DFT results

Task: estimate the r2SCAN+rVV10//rev-vdW-DF2 result for the reaction CCHCHC* → CHCHC* + C* on Si/Ti-terminated C54-TiSi2(131) (axes a < b < c) (remark: not checked against measurements; the surface itself rearranges).
Answer: reaction energy E_rxn, non-interacting separate adsorbates 0.39 eV

Q: What does DD-RSH-CAM give for interstitial Mo in B-Nb2O5 (C2/c) (remark: the guest may have taken a host atom's site)?
A: The shortest Mo–O bond length, q = +5 is 1.76 angstrom.

Task: estimate the transition-state theory on optB88-vdW//r2SCAN+rVV10 result for the reaction C6H12BO3* + H* → C6H13BO3 at a full inhibitor layer of pinacolborane (bound by HBpin + H* → BC6H12O2* + H2; 2.8 per nm²) on a-SiO2 (4.1 OH/nm²) (1.45 nm² periodic slab model) (remark: r2SCAN+rVV10 missed its lab check on layers' densities and losses; one patch of a glass that a learned potential made; the reference surface relaxed to a lower form; the slab has a lower form).
Answer: Arrhenius activation energy of the forward reaction at 250 °C 1.61 eV, log10 of the forward reaction rate constant in s⁻¹, T = 250 °C -3.1, log10 of the backward rate constant (s⁻¹) at 250 °C 8.8, kB T² d ln k_des/dT for the gaseous product at 250 °C 0.81 eV and 250 °C desorption rate constant of the gaseous product, as log10(k/s⁻¹) 9.2

Task: estimate the HSE06 ΔSCF on r2SCAN+rVV10 geometries result for a surface Hf atom (bonded to 6 O; 0.8 Å below the adsorbate-free surface's top heavy atom) beside intact adsorbed pyridine on clean m-HfO2(001) (adsorbed at an areal density of 0.95/nm²) (remark: its lab check passed, but had no case like this; the surface is metastable, as it has a lower form; its calibration, in a metal, may not carry over; a bond of the surface opens; less sure for a transition metal in a compound).
Answer: binding energy Eb of the hafnium 4f7/2 level with respect to the vacuum level of the surface without adsorbates (calibrated to one measured line) 21.89 eV

Task: estimate the harmonic transition-state theory on optB88-vdW//rev-vdW-DF2 result for the reaction NH* + O* → OH* + N* on Si-terminated tetragonal MoSi2(112) (remark: the same calculation in rev-vdW-DF2 missed its lab check on barriers).
Answer: log10 of the forward rate constant in s⁻¹ at 200 °C, per site at unit coverages 6.6, log10 of the forward rate constant in s⁻¹ at 300 °C, per site at unit coverages 7.8 and log10 of the forward rate constant in s⁻¹ at 400 °C, per site at unit coverages 8.6

Task: estimate the r2SCAN result for the Σ5 (310)[001] symmetric tilt coincidence-site-lattice boundary in CsCl-type RhAl with Mo occupying the Rh site (solute coverage of one atom per 0.84 nm²) (remark: not checked against measurements).
Answer: change in ideal work of separation per segregant atom, Rice-Wang thermodynamic model, segregant remaining at its as-fractured site (negative if embrittling) 1.35 eV, change in work of separation per unit area (solute left in its as-cleaved position) 0.26 J/m² and free-surface segregation energy ΔE_seg^FS in RhAl, relative to the solute on a substitutional bulk site, with the solute where cleavage leaves it (negative = segregation favored) 0.79 eV

Q: What does r2SCAN-D4//ωB97X-D3(BJ) give for the gas-phase dissociative ionization e⁻ + Si(NH2)(OMe)2 → Si(NH2)(OMe) + OCH3⁺ (rearranged) + 2 e⁻ (remark: not checked against measurements)?
A: The thermochemical reaction threshold ΔE(0 K) is 10.28 eV.

Q: What does one-shot HSE06 on r2SCAN+rVV10 orbitals and geometries give for a (110) slab in vacuum with 3 cation layers cleaved from bulk α-PbO2-type TiO2 (space group Pbcn) (pristine surface, indexed using lattice parameters 4.5, 5.5 and 4.9 Å) (remark: not checked against measurements; the k-mesh can miss a band edge)?
A: The ionisation energy (mean of both faces) is 8.32 eV.

Task: estimate the ωB97M-V//r2SCAN+rVV10 result for the reaction Zn(THF)2* + 2 F* → Zn vacancy + ZnF2(THF)2(g) at a top Zn atom (originally bonded to 4 F and 1 O) on fluorinated wurtzite ZnO(10-10), with 11.9 F per nm² (1.34 nm² cell) (remark: not checked against measurements; the surface is metastable, as it has a lower form).
Answer: desorption energy of the volatile etch product 3.30 eV

Q: What does HSE06 ΔSCF on r2SCAN+rVV10 geometries give for a surface N atom (bonded to 2 H and N; accepting an H bond from N, donating an H bond to F; 1.1 Å above the adsorbate-free surface's top heavy atom) beside reacted F2 (split into HF (with H from the slab, with no bond to the surface) and F (on Al)) on AlN(0001) with NH3 adsorbed on a quarter of the first-layer Al atoms and NH2 on all the others (adsorbed at an areal density of 1.00/nm²) (remark: its lab check passed, but had no case like this; the slab has an unscreened polarization field; the slab's own field lowers the top's lines by roughly 0.55 eV against the substrate's; other products may be lower)?
A: The binding energy Eb of the nitrogen 1s level with respect to the vacuum level of the surface without adsorbates (calibrated to one measured line) is 404.42 eV and the N 1s BE shift from the substrate signal is 3.66 eV.

Task: estimate the scalar-relativistic PBE0 result for an isolated pair of neutral Cd and Sb atoms (lowest electronic state found, head-on collision, by centre-of-mass energy) (remark: not checked against measurements).
Answer: closest-approach distance at 1000 eV 0.724 angstrom and closest-approach distance at 3000 eV 0.524 angstrom

Task: estimate the rev-vdW-DF2 result for CNH(ads) → NH(ads) + C(ads) on mixed-terminated (Al/Ir) IrAl(110).
Answer: breaking C-N bond distance at the TS 1.88 angstrom, ν‡ (magnitude of the imaginary frequency, fixed slab) 493 cm-1, net QTAIM charge on the adsorbate in the transition state -1.42 e and ΔE_ZPE‡ for the forward reaction -0.03 eV

Q: What does r2SCAN+rVV10//rev-vdW-DF2 give for the reaction Ta((CH3)3CN)(N(CH3)2)(NH2)* → Ta((CH3)3CN)(N(CH3)2)* + NH2* on N-terminated ε-TaN(10-11) (remark: this method puts whole depositions too far uphill)?
A: The reaction energy E_rxn, non-interacting separate adsorbates is -0.23 eV.

Q: What does PBEsol ΔSCF on r2SCAN+rVV10 geometries give for a Cl atom (bonded to W) of intact adsorbed WOCl4 on bare NiSi(010), in the setting Pnma, whose b is the shortest axis (coverage 0.89 per nm²) (remark: its lab check passed, but had no case like this; the thin slab distorts; the surface is metastable, as it has a lower form; at best metastable, as a reacted form is lower; a charge-transfer final state, so the main line may lie higher)?
A: The Fermi-referenced Cl 2p3/2 XPS binding energy calibrated to a single measured peak is 198.02 eV.

Task: estimate the r2SCAN ΔSCF on r2SCAN+rVV10 geometries result for a C atom (in C5H7O2; bonded to O and 2 C; one of 2 alike) of reacted acetylacetone (enol) (split into C5H7O2 (on Mo) and H (on Mo)) on Mo(110), with half a layer of O in threefold hollows (2×1) (coverage 0.89 per nm²) (remark: not checked against measurements; other products may be lower).
Answer: core-level C 1s binding-energy shift (relative to C bonded to O and 2 C in gaseous Hacac, 1.25, 1.43 and 1.50 Å from its heavy neighbours, after adding the adsorbate-free surface's work function) -2.36 eV, initial-state part of the C 1s shift (relative to C bonded to O and 2 C in gaseous Hacac, 1.25, 1.43 and 1.50 Å from its heavy neighbours, after adding the adsorbate-free surface's work function) 1.87 eV and final-state (screening) part of the C 1s shift (relative to C bonded to O and 2 C in gaseous Hacac, 1.25, 1.43 and 1.50 Å from its heavy neighbours, after adding the adsorbate-free surface's work function) -4.23 eV

Q: What does r2SCAN+rVV10 give for tetragonal ZrO2 (P42/nmc) whose cation sites are 12.5% Gd and 6.25% Si and whose O sites are 3.12% vacant for charge compensation (σ = 0, single SQS configuration, Zr26Gd4Si2O62) (remark: the tetragonal cell is distorted, and is tetragonal only on average)?
A: The Q_Bader(Gd), mean is 2.22 e, the Q_Bader(Zr), mean is 2.69 e, the Q_Bader(Si), mean is 3.31 e and the Q_Bader(O), mean is -1.38 e.